{"formula": "gaseous MnMe(CO)4", "case": "name: tetracarbonyl(methyl)manganese", "xc": "binary-encounter-Bethe (BEB) theory on G0W0 levels//ωB97X-D3(BJ)", "remark": "not checked against measurements", "peak total electron-impact ionization cross section [Å²]": 19.3, "electron energy at the peak of the ionization cross section [eV]": 92}
{"formula": "gaseous GaMe2(NH2)", "case": "name: amidodimethylgallium", "xc": "binary-encounter-Bethe (BEB) theory on Hartree-Fock orbitals with an ωB97M-V threshold", "remark": "this method missed its lab check", "peak total electron-impact ionization cross section [Å²]": 11.6}
{"formula": "gaseous HfF2(NMe2)2", "case": "name: bis(dimethylamido)difluorohafnium", "xc": "binary-encounter-Bethe (BEB) theory on G0W0 levels//ωB97X-D3(BJ)", "remark": "not checked against measurements", "peak total electron-impact ionization cross section [Å²]": 23.1, "electron energy at the peak of the ionization cross section [eV]": 82}
{"formula": "gaseous AsMe2(NiPr2)", "case": "name: (diisopropylamino)dimethylarsine", "xc": "binary-encounter-Bethe (BEB) theory on G0W0 levels//ωB97X-D3(BJ)", "remark": "this method missed its lab check", "peak total electron-impact ionization cross section [Å²]": 31.4}
{"formula": "gaseous GaMe2(dmp)", "case": "name: (3-dimethylaminopropyl)dimethylgallium", "xc": "binary-encounter-Bethe (BEB) theory on Hartree-Fock orbitals with an ωB97M-V threshold", "remark": "this method missed its lab check", "peak total electron-impact ionization cross section [Å²]": 24.1}
{"formula": "gaseous V(CF3)Cl3", "case": "name: trichloro(trifluoromethyl)vanadium", "xc": "binary-encounter-Bethe (BEB) theory on G0W0 levels//ωB97X-D3(BJ)", "remark": "not checked against measurements", "peak total electron-impact ionization cross section [Å²]": 17.8, "electron energy at the peak of the ionization cross section [eV]": 86}
{"formula": "gaseous CuCl(thf)", "case": "name: chloro(tetrahydrofuran)copper", "xc": "binary-encounter-Bethe (BEB) theory on G0W0 levels//ωB97X-D3(BJ)", "remark": "not checked against measurements", "peak total electron-impact ionization cross section [Å²]": 18.7, "electron energy at the peak of the ionization cross section [eV]": 90}
{"formula": "gaseous Cu(OEt)", "case": "name: ethoxocopper", "xc": "binary-encounter-Bethe (BEB) theory on G0W0 levels//ωB97X-D3(BJ)", "remark": "not checked against measurements", "peak total electron-impact ionization cross section [Å²]": 12.1, "electron energy at the peak of the ionization cross section [eV]": 92}